r2SCAN+U+rVV10 run on Cu(BF₄)F (P2₁/c, #14) (remark: without LO-TO splitting) finished: highest Γ-point phonon frequency = 1181 cm^-1
r²SCAN run on Ta3Nb (Pm-3n), (111) surface finished: vacuum work function = 3.77 eV